DFT results

ScCuS<sub>2</sub> in P3m1, No. 156 was studied in DD-r²SCANH with spin-orbit coupling, where its energy by which the lowest direct gap exceeds the band gap with the DD-r2SCANH functional equals 0.71 eV.
Within DD-r²SCANH with spin-orbit coupling, magnesium gallium selenide (MgGa<sub>2</sub>Se<sub>4</sub>) in I-4, No. 82 is found to have an energy by which the lowest direct gap exceeds the band gap with the DD-r2SCANH functional of 0.00 eV.
Within DD-r²SCANH with spin-orbit coupling, ScNaSe<sub>2</sub> in Cmmm, No. 65 is found to have an energy by which the lowest direct gap exceeds the band gap with the DD-r2SCANH functional of 0.31 eV.
Within DD-r²SCANH with spin-orbit coupling, HfSrRb<sub>2</sub>O<sub>4</sub> in P2/c, No. 13 is found to have an energy by which the lowest direct gap exceeds the band gap with the DD-r2SCANH functional of 0.08 eV.
Within DD-r²SCANH with spin-orbit coupling, PbLiOBr in Pnma, No. 62 is found to have an energy by which the lowest direct gap exceeds the band gap with the DD-r2SCANH functional of 0.00 eV.
Within DD-r²SCANH with spin-orbit coupling, Na<sub>6</sub>OTe<sub>2</sub> in P-3m1, No. 164 is found to have an energy by which the lowest direct gap exceeds the band gap with the DD-r2SCANH functional of 0.04 eV.
ordered Hf<sub>0.5</sub>Zr<sub>0.5</sub>O<sub>2</sub> in P-4m2, No. 115 was studied in DD-r²SCANH with spin-orbit coupling, where its energy by which the lowest direct gap exceeds the band gap with the DD-r2SCANH functional equals 0.08 eV.
Within DD-r²SCANH, disodium acetylide (Na<sub>2</sub>C<sub>2</sub>) in I4<sub>1</sub>/amd, No. 141 is found to have an energy by which the lowest direct gap exceeds the band gap with the DD-r2SCANH functional of 0.00 eV.
ScLiSiO<sub>4</sub> in Pmn2<sub>1</sub>, No. 31 was studied in DD-r²SCANH, where its energy by which the lowest direct gap exceeds the band gap with the DD-r2SCANH functional equals 0.00 eV.
HfNF in R-3m, No. 166 was studied in DD-r²SCANH with spin-orbit coupling, where its energy by which the lowest direct gap exceeds the band gap with the DD-r2SCANH functional equals 0.00 eV.
Within DD-r²SCANH, aluminium metaphosphate (AlP<sub>3</sub>O<sub>9</sub>) in R32, No. 155 is found to have an energy by which the lowest direct gap exceeds the band gap with the DD-r2SCANH functional of 0.01 eV.
NbNaO<sub>2</sub> in P6<sub>3</sub>/mmc, No. 194 was studied in DD-r²SCANH with spin-orbit coupling, where its energy by which the lowest direct gap exceeds the band gap with the DD-r2SCANH functional equals 0.07 eV.
MoV<sub>2</sub>O<sub>8</sub> in P1, No. 1 was studied in DD-r²SCANH with spin-orbit coupling, where its energy by which the lowest direct gap exceeds the band gap with the DD-r2SCANH functional equals 0.10 eV.
rubidium hexafluoroniobate(V) (RbNbF<sub>6</sub>) in R-3, No. 148 was studied in DD-r²SCANH with spin-orbit coupling, where its energy by which the lowest direct gap exceeds the band gap with the DD-r2SCANH functional equals 0.03 eV.
Within DD-r²SCANH, boric oxide (B<sub>2</sub>O<sub>3</sub>) in C2, No. 5 is found to have an energy by which the lowest direct gap exceeds the band gap with the DD-r2SCANH functional of 0.00 eV.
Ba3Lu4O9 in R3 was studied in DD-r²SCANH with spin-orbit coupling, where its energy by which the lowest direct gap exceeds the band gap with the DD-r2SCANH functional equals 0.00 eV.
BiYRb<sub>2</sub>S<sub>4</sub> in R-3m, No. 166 was studied in DD-r²SCANH with spin-orbit coupling, where its energy by which the lowest direct gap exceeds the band gap with the DD-r2SCANH functional equals 0.42 eV.
double perovskite strontium zinc tungstate in P2<sub>1</sub>/c, No. 14 was studied in DD-r²SCANH with spin-orbit coupling, where its energy by which the lowest direct gap exceeds the band gap with the DD-r2SCANH functional equals 0.13 eV.
Within DD-r²SCANH with spin-orbit coupling, bismuthyl iodide (BiOI) in R-3m, No. 166 is found to have an energy by which the lowest direct gap exceeds the band gap with the DD-r2SCANH functional of 0.24 eV.
Tl<sub>6</sub>SCl<sub>4</sub> in P4/mnc, No. 128 was studied in DD-r²SCANH with spin-orbit coupling, where its energy by which the lowest direct gap exceeds the band gap with the DD-r2SCANH functional equals 0.00 eV.
Within DD-r²SCANH with spin-orbit coupling, Mg4CdS5 in I4/mmm is found to have an energy by which the lowest direct gap exceeds the band gap with the DD-r2SCANH functional of 0.92 eV.
Within DD-r²SCANH with spin-orbit coupling, LiSrAs in Pnma is found to have an energy by which the lowest direct gap exceeds the band gap with the DD-r2SCANH functional of 0.00 eV.
Within DD-r²SCANH with spin-orbit coupling, BiF4K in I4_1/amd, no. 141 is found to have an energy by which the lowest direct gap exceeds the band gap with the DD-r2SCANH functional of 0.30 eV.
Ba<sub>2</sub>OTe in P4/nmm, No. 129 was studied in DD-r²SCANH with spin-orbit coupling, where its energy by which the lowest direct gap exceeds the band gap with the DD-r2SCANH functional equals 0.00 eV.
Within DD-r²SCANH with spin-orbit coupling, tetragonal thallium indium selenide is found to have an energy by which the lowest direct gap exceeds the band gap with the DD-r2SCANH functional of 0.00 eV.
anhydrous beryllium sulfate (BeSO<sub>4</sub>) in Cc, No. 9 was studied in DD-r²SCANH, where its energy by which the lowest direct gap exceeds the band gap with the DD-r2SCANH functional equals 0.03 eV.
LiBS<sub>2</sub>O<sub>8</sub> in P-4, No. 81 was studied in DD-r²SCANH, where its energy by which the lowest direct gap exceeds the band gap with the DD-r2SCANH functional equals 0.09 eV.
Within DD-r²SCANH with spin-orbit coupling, scandium(III) bromide (ScBr<sub>3</sub>) in R-3, No. 148 is found to have an energy by which the lowest direct gap exceeds the band gap with the DD-r2SCANH functional of 0.31 eV.
BiBaNa in P-62m, No. 189 was studied in DD-r²SCANH with spin-orbit coupling, where its energy by which the lowest direct gap exceeds the band gap with the DD-r2SCANH functional equals 0.00 eV.
Na2LiPS4 in P-42m was studied in DD-r²SCANH, where its energy by which the lowest direct gap exceeds the band gap with the DD-r2SCANH functional equals 0.13 eV.
Within DD-r²SCANH, tetralithium silicate (Li<sub>4</sub>SiO<sub>4</sub>) in Cmcm, No. 63 is found to have an energy by which the lowest direct gap exceeds the band gap with the DD-r2SCANH functional of 0.00 eV.
Within DD-r²SCANH with spin-orbit coupling, Ba3Si2B6O16 in P-1 is found to have an energy by which the lowest direct gap exceeds the band gap with the DD-r2SCANH functional of 0.10 eV.